Compound & System & Theory & Remark & ¹⁷O quadrupole coupling C_Q (eQV_zz/h) [MHz] \\
\hline
amorphous InGaZnO4 of low density (5.24 g/cm³) & O atom (bonded to 2 Ga and 1 Zn at 1.84 to 1.92 Å), defect-free, quenched sample 4 & r2SCAN with semicore states & such values missed their lab check; a learned potential made the glass & 5.33 \\